the study of adsorption in HSE06 (starting from r2SCAN's structures) predicts that Bi4O7(110) (P-1) (slab: large) has an energy of adsorption of OH from the Heyd–Scuseria–Ernzerhof (HSE06) functional of 2.02 eV. the study of adsorption in HSE06 (starting from r2SCAN's structures) predicts that the (100) surface of kyawthuite (BiSbO4) (slab: large) has an energy of adsorption of OH from the Heyd–Scuseria–Ernzerhof (HSE06) functional of 2.40 eV.